First-principles data

Formula	Space group	Functional	Result
Mn2O3	C2/c	r²SCAN+U	electron mass in a direction 17° away from the perpendicular to the b–c plane 0.96 mₑ; electron effective mass along a direction 17° from [001] 4.8 mₑ; electron effective mass along [010] 8.0 mₑ
Ag3(PF6)Br2	C2/m, no. 12	r²SCAN	electron effective mass m* 0.48 mₑ